- Heusler Ni2HfAl (Fm-3m), (2 1 1) face, no spin: r2SCAN surface energy 2.25 J m⁻²
- Hf2WSi2 (P4/mbm): Eliashberg theory (on r2SCAN's linear response, with PBEsol's spin-orbit correction) Sommerfeld coefficient γ (r2SCAN, SOC-corrected where applicable) 2.85 mJ/(mol K²), r2SCAN superconducting critical temperature from the anisotropic Eliashberg equations with any spin–orbit coupling (SOC) correction applied 0.0 K, electron-phonon coupling constant λ 0.20, T_c (isotropic Migdal–Eliashberg) 0.0 K, electron–phonon coupling constant times mean square phonon energy (r2SCAN, including any spin–orbit correction) 100 meV², ω_log (r2SCAN, with any SOC correction) 16.1 meV
- luzonite Cu3AsS4, (1 0 2) face: r2SCAN work function Φ 5.54 eV
- HBr phase III (Cmc21): optB86b-vdW formation energy per atom -0.20 eV per atom
- K2Ti2O5 (C2/m): HSE06, of the electrons alone, at long wavelengths optical anisotropy Δn 0.083, refractive index (RI) 1.770
- ordered ZnTe0.125Se0.875 (F-43m): HSE06 magnetization M 0.00 μB per atom
- BiSbTe3 (Pnma), wavelength: 980, thickness: 1500, diameter: 30, bias: 3, gap: HSE06, bands: hse06, shift: 0.25: HSE06, with r2SCAN's spin-orbit correction and a shift set by hand (remark: with an input set by hand) computed absorber energy bandgap (E_g) in the photodiode 0.58 eV
- Y3InS6 (R3): r2SCAN's bands fitted to HSE06's (with spin-orbit coupling) HSE06+SOC band gap of the bands used 2.83 eV
- CaGaGe (P63/mmc): r2SCAN r2SCAN resistivity of a square wire of width 8 nm at 300 K, including any spin-orbit correction 98.7 μΩ-cm, τ_Drude (300 K, r2SCAN, SOC-corrected where applicable) 8.8 fs, phonon-limited resistivity at 77 K from the Ziman formula (r2SCAN, including any spin-orbit correction) 21.96 μΩ-cm, r2SCAN plasma frequency 2.24 eV, relative increase in electron-phonon resistivity with temperature at 300 K in r²SCAN (spin-orbit correction included, if any) 0.349 % per K, r2SCAN electrical resistivity anisotropy ratio (max/min, including any SOC correction) 1.88
- K2NaGaAs2 (Ibam): r2SCAN density 3.25 g/cm^3, energy relative to the most stable decomposition products -47 meV/atom, E_coh per atom 2.54 eV per atom; vs lab value: density = 3.25 g/cm³ (X-ray density)
- K2NaInP2 (Ibam): HSE06 magnetization M 0.00 μB per atom
- HfPdAu2 (Pmmn), (100) surface: r2SCAN surface energy 1.48 J m⁻²